{"formula": "MgCdSb4SiBr8", "sg": "Cm, No. 8", "xc": "r²SCAN+rVV10", "remark": "with spin-orbit coupling", "energy above competing phases [meV/atom]": 41}
{"formula": "Sc7HfW11SbO48", "sg": "P1, No. 1", "xc": "DFT (r2SCAN)", "energy above competing phases [meV/atom]": 32}
{"formula": "Lu21In6HfN28", "sg": "R-3", "xc": "DFT (r2SCAN)", "remark": "with spin-orbit coupling", "energy above competing phases [meV/atom]": 51}
{"formula": "ZrOsB", "sg": "P-62m, No. 189", "xc": "DFT (r2SCAN)", "remark": "with spin-orbit coupling", "energy above competing phases [meV/atom]": 65}
{"formula": "CsMo30Sb12P24", "sg": "Pm, No. 6", "xc": "r²SCAN+rVV10", "energy above competing phases [meV/atom]": 48, "states at Fermi level [per eV per atom]": 0.52}
{"formula": "MoS", "sg": "P63/m", "xc": "r²SCAN+D4", "energy above competing phases [meV/atom]": 148, "states at Fermi level [per eV per atom]": 0.45}
{"formula": "K3Li2Ag4Sb3S12", "sg": "I-4", "xc": "r²SCAN+rVV10", "energy above competing phases [meV/atom]": 7}
{"formula": "Ni13FeO14", "sg": "C2/m, No. 12", "xc": "r²SCAN+U", "energy above competing phases [meV/atom]": 13}
{"formula": "ThSiSe", "sg": "P21/m", "xc": "DFT (r2SCAN)", "energy above competing phases [meV/atom]": -20, "states at Fermi level [per eV per atom]": 0.08}
{"formula": "Ti3W2NiCu3", "sg": "I4mm", "xc": "DFT (r2SCAN)", "energy above competing phases [meV/atom]": 18, "cohesive energy [eV/atom]": 5.31, "states at Fermi level [per eV per atom]": 0.51}
{"formula": "Bi12In19ReO48", "sg": "C2", "xc": "r²SCANh", "remark": "with spin-orbit coupling", "energy above competing phases [meV/atom]": 153}
{"formula": "Rb3Pd9Ge4Si2", "sg": "Imma, No. 74", "xc": "DFT (r2SCAN)", "energy above competing phases [meV/atom]": 45, "states at Fermi level [per eV per atom]": 0.20}
{"formula": "Cd(NH3)2F2", "sg": "C2/m", "xc": "r²SCAN+D4", "energy above competing phases [meV/atom]": 7}
{"formula": "PrPtSb", "sg": "P-6m2", "xc": "DFT (r2SCAN)", "energy above competing phases [meV/atom]": 26, "states at Fermi level [per eV per atom]": 0.43}
{"formula": "ThAu2AlSi", "sg": "P4/nmm, No. 129", "xc": "DFT (r2SCAN)", "remark": "with spin-orbit coupling", "energy above competing phases [meV/atom]": 48}
{"formula": "RbSc15O4", "sg": "P-6m2", "xc": "DFT (r2SCAN)", "energy above competing phases [meV/atom]": 67, "states at Fermi level [per eV per atom]": 0.51}